First-principles data

| Crystal | Space group | Theory | Formation energy from the elements [eV atom⁻¹] |
|---|---|---|---|
| Y3RuSi2 | Pnma | r2SCAN | -0.8 |